Calculated properties

Compound & Space group & Case & Method & Result & lab value \\
\hline
ramsdellite TiO$_{2}$ & - & +2% biaxial strain in the (100) plane & GW (G₀W₀@r2SCAN) & calculated E$_{gap}$ 4.01 eV & TiO2 (TiO2(B)): band gap = 3.0 eV (n-type) \\
CdZnGeSe$_{4}$ & I$\bar{4}$ & - & LDA & effective mass of electrons 0.09 mₑ & - \\
Li$_{2}$CdSiTe$_{4}$ & I$\bar{4}$2m & -1.5% uniaxial strain along [001] & r2SCAN & calculated direct gap E$_{g}$,dir 1.667 eV & - \\
Sc$_{4}$SiSe$_{2}$S & Pmmm & - & r2SCAN & volume 19.8 Å3/atom & - \\
TiSiO$_{4}$ & Pmmm & -3% biaxial strain in the (001) plane, other dimensions held & PBEsol & lowest zone-centre optic mode frequency (negative when imaginary) 90.49 cm⁻¹ & - \\
Hf$_{3}$Co & Cmcm & - & r2SCAN & density of states N(E) averaged over approximately E$_{F}$ ± 0.2 eV 1.173 states/eV per atom & - \\
TaTi$_{3}$V$_{6}$W$_{2}$ & R$\bar{3}$m & R-3m order with 50% unlike pairs & r2SCAN & crystal density 9.006 g/cm³; average nearest-neighbor distance 2.675 Å; a 5.072 Å; lattice parameter c 49.56 Å & - \\
MgCdTe2 & Amm2 & +1% uniaxial strain along [010] & revM11 & calculated E$_{gap}$ 6.27 eV & - \\